Compound & Space group & Theory & Result \\
\hline
La$_2$Mg$_4$IrPd & Amm2, no. 38 & r2SCAN & C$_{11}$ 80.7 GPa; C$_{12}$ 57.7 GPa; C$_{13}$ 33.2 GPa; C$_{22}$ 86.6 GPa; C$_{23}$ 51.8 GPa; C$_{33}$ 98.2 GPa \\
SmRuAsO & P4/nmm, no. 129 & r2SCAN & C$_{11}$ 214 GPa; C$_{12}$ 99.7 GPa; C$_{13}$ 76.9 GPa; C$_{33}$ 126 GPa; C$_{44}$ 41.4 GPa; C$_{66}$ 97.2 GPa \\
MnPt$_5$Sb & P4/mmm, no. 123 & r2SCAN & C$_{11}$ 269 GPa; C$_{12}$ 163 GPa; C$_{13}$ 159 GPa; C$_{33}$ 267 GPa; C$_{44}$ 80.4 GPa; C$_{66}$ 107 GPa \\
MgIn$_3$ & Pm-3m, no. 221 & r2SCAN & C$_{11}$ 64.0 GPa; C$_{12}$ 36.4 GPa; C$_{44}$ 10.0 GPa \\
Ba$_2$MnZrSe$_5$ & Cmc2$_1$, no. 36 & r2SCAN+rVV10 & C$_{11}$ 89.7 GPa; C$_{12}$ 26.9 GPa; C$_{13}$ 33.6 GPa; C$_{22}$ 56.9 GPa; C$_{23}$ 31.2 GPa; C$_{33}$ 61.5 GPa \\
ZrOTe & P4/nmm, no. 129 & r2SCAN+rVV10 & C$_{11}$ 217 GPa; C$_{12}$ 63.1 GPa; C$_{13}$ 13.8 GPa; C$_{33}$ 44.7 GPa; C$_{44}$ 18.7 GPa; C$_{66}$ 63.2 GPa \\
Sc$_4$As$_2$PSe & P2/m, no. 10 & r2SCAN & C$_{44}$ 76.7 GPa; C$_{55}$ 77.1 GPa; C$_{66}$ 65.3 GPa; C$_{15}$ -17.8 GPa; C$_{25}$ 17.3 GPa; C$_{35}$ -0.2 GPa \\
FeIr5 & Amm2 & r2SCAN & C$_{44}$ 172 GPa; C$_{55}$ 103 GPa; C$_{66}$ 117 GPa \\
La$_2$Cu$_2$Al & Immm, no. 71 & r2SCAN & C$_{44}$ 15.7 GPa; C$_{55}$ 16.8 GPa; C$_{66}$ 31.0 GPa \\
monoclinic Sm$_2$MoO$_6$ & - & r2SCAN & C$_{46}$ 9.7 GPa \\
ScZrIn$_2$ & P4/mmm, no. 123 & r2SCAN & C$_{11}$ 139 GPa; C$_{12}$ 49.4 GPa; C$_{13}$ 64.5 GPa; C$_{33}$ 130 GPa; C$_{44}$ 70.7 GPa; C$_{66}$ 41.8 GPa \\
TeSeF & P-1, no. 2 & r2SCAN+rVV10 & C$_{44}$ 9.4 GPa; C$_{55}$ 10.7 GPa; C$_{66}$ 25.0 GPa; C$_{14}$ -4.2 GPa; C$_{15}$ -2.2 GPa; C$_{16}$ -7.3 GPa \\
BaAgP & P63/mmc & r2SCAN+rVV10 & C$_{11}$ 126 GPa; C$_{12}$ 38.1 GPa; C$_{13}$ 32.3 GPa; C$_{33}$ 83.6 GPa; C$_{44}$ 34.3 GPa \\
Sr$_3$Mg$_2$Zn & P4/mmm, no. 123 & r2SCAN & C$_{11}$ 35.3 GPa; C$_{12}$ 14.3 GPa; C$_{13}$ 18.5 GPa; C$_{33}$ 30.1 GPa; C$_{44}$ 22.0 GPa; C$_{66}$ 17.7 GPa \\
HfPd5Pt6 & P2/m & r2SCAN & C$_{11}$ 327 GPa; C$_{12}$ 171 GPa; C$_{13}$ 177 GPa; C$_{22}$ 349 GPa; C$_{23}$ 150 GPa; C$_{33}$ 356 GPa \\
CuInSeS & R3m, no. 160 & r2SCAN & C$_{11}$ 97.9 GPa; C$_{12}$ 53.2 GPa; C$_{13}$ 41.2 GPa; C$_{33}$ 112 GPa; C$_{44}$ 18.2 GPa; C$_{14}$ -9.1 GPa \\